Computed values

Q: What does vdW-DF2 give for monoclinic Cr₂Ga₂Se₅S (space group #8)?
A: The E_f is -0.58 eV atom⁻¹.